First-principles data

compound  system  theory  remark  oxygen-17 quadrupolar coupling C_Q [MHz]
amorphous-phase InGaZnO4  O atom (bonded to 1 Ga and 3 Zn; 3.20 Å from the defect) at an O vacancy holding one H (charge -1; as H on metal; the missing O was bonded to 1 In, 1 Ga and 2 Zn; nearest metals Zn at 1.9 Å, Zn at 2.1 Å, In at 2.7 Å, Ga at 2.7 Å and Zn at 3.1 Å)  HSE06 on r2SCAN geometries  such values missed their lab check; a learned potential made the glass; metals trap two of the electrons, and in HSE06 such forms are almost never as stable as charge +1  -4.13